First-principles data

ScB<sub>3</sub>N<sub>4</sub> [P-43m], ordered variant in P-42m / PBEsol (remark: doubtful: a label or description may not fit the structure that was computed) / total energy with respect to the P-43m-ordered phase 0.017 meV/atom
ZnBeSeTe [P3m1] / SCAN (remark: doubtful: it includes the strain energy of another functional's geometry) / formation energy per atom -0.58 eV atom⁻¹
ZrKTe<sub>2</sub> [R3m] / PBEsol / Debye temperature Θ<sub>D</sub> from the average sound velocity 213.1 K
Hf<sub>6</sub>CN<sub>2</sub> [P-31m] / PBEsol / incompressibility 171 GPa